Computed values

Co₃Ag₃Sn₂ in Pmm2; GGA-PBEsol; density of states N(E) averaged over approximately E_F ± 0.4 eV 1.007 states/eV per atom; spin polarization near the Fermi level -58.71 %; largest local spin magnetic moment μ_spin 1.389 μ_B
ordered Fe₂As₀.₅P₀.₅ in P4mm; rev-vdW-DF2 (remark: not the ground state); density of states N(E) averaged over approximately E_F ± 0.4 eV 1.025 states/eV per atom; spin polarization near the Fermi level -52.20 %; largest local spin magnetic moment μ_spin 2.291 μ_B
ordered W₀.₅Mo₀.₅Si₂ in Cmmm, neutral vacancy on the Si sublattice (next to 3 Mo, 5 Si and 2 W), 36-atom cell; GGA-PBEsol; density of states N(E) averaged over approximately E_F ± 0.4 eV 0.304 states/eV per atom
Nb₂AlC MAX phase in P6₃/mmc; r²SCAN; density of states N(E) averaged over approximately E_F ± 0.4 eV 0.338 states/eV per atom
Mn₂Co₃Ni₃ in P4̄m2, Zn incorporated on the Ni sublattice (next to 4 Co, 4 Mn and 4 Ni), 16.7% Zn; GGA-PBEsol; density of states N(E) averaged over approximately E_F ± 0.4 eV 1.261 states/eV per atom; spin polarization near the Fermi level 23.14 %; net spin magnetisation per cell 16.14 μ_B; largest local spin magnetic moment μ_spin 2.778 μ_B
HfMoAs₂ in Imm2, Sb incorporated on the As sublattice (next to 2 Hf and 4 Mo), 1 in 18; GGA-PBEsol (remark: doubtful: the average over energy may be far from the value at the Fermi level itself, and can even change the other way); density of states N(E) averaged over approximately E_F ± 0.4 eV 0.279 states/eV per atom
CuBiOTe in P4/nmm; PW91; density of states N(E) averaged over approximately E_F ± 0.4 eV 0.117 states/eV per atom
B1 TaC, neutral H interstitial, 32-atom cell; GGA-PBE; density of states N(E) averaged over approximately E_F ± 0.4 eV 0.293 states/eV per atom
Ti₂HfCN₂ in P3̄m1, Bi incorporated on the Hf sublattice, 1 in 4; GGA-PBE; density of states N(E) averaged over approximately E_F ± 0.4 eV 0.292 states/eV per atom
InGaAl₂Se₆ in R3; LAK (remark: doubtful: the average over energy may be far from the value at the Fermi level itself, and can even change the other way); density of states N(E) averaged over approximately E_F ± 0.4 eV 0.004 states/eV per atom
ordered W₀.₅Mo₀.₅N in P3m1, under +1% of biaxial strain in the (0001) plane; optB88-vdW; density of states N(E) averaged over approximately E_F ± 0.4 eV 0.587 states/eV per atom
NiSbTe₄ in P2/m, neutral antisite Sb on the Ni sublattice, 24-atom cell; GGA-PBE; density of states N(E) averaged over approximately E_F ± 0.4 eV 0.566 states/eV per atom